Simulation summary

Formula; Symmetry; Case; Functional; Remark; Lattice thermal conductivity reduction at 300 K [%]; Increase in thermal resistivity at 300 K [m K/kW]
monoclinic ZrO2; P21/c; vacancy on O's site, fourfold O site, neutral, 1e20 defects/cm³, averaged over directions; r2SCAN + T-matrix and Boltzmann transport; "this method missed its lab check; the host's anharmonic force constants fit less well than usual; a lower structure may have been missed; this charge state may not be the stable one"; 4.5; 4.4
corundum (aluminum(III) oxide); -; vanadium substitutional on aluminum, 1×10^20 uncharged defects per cm³, each with 2 unpaired electrons, mean over directions; PBEsol (partly with r2SCAN force constants) + T-matrix and Boltzmann transport; "the same calculation in r2SCAN missed its lab check; leaves out scattering by the defect's spin or reorientation; sensitive to a small gap between the defect's levels"; 9.5; 2.9
bixbyite diindium trioxide; -; sodium interstitial, net charge +1 per defect, number density 1 x 10^20/cm^3, scattering by free charge carriers excluded; HSE06 (partly with r2SCAN force constants) + T-matrix and Boltzmann transport; "the same calculation in r2SCAN missed its lab check on dopants that give free carriers; the defect's scattering is probably a little low"; 8.6; 7.4
GaN (gallium mononitride); -; gold substitutional on gallium, charge state -2, free-carrier scattering neglected, defect concentration 1 × 10²⁰ cm⁻³, directionally averaged; r2SCAN + T-matrix and Boltzmann transport; "this method missed its lab check on dopants that give free carriers; the defect's scattering is probably a little low"; 71; 10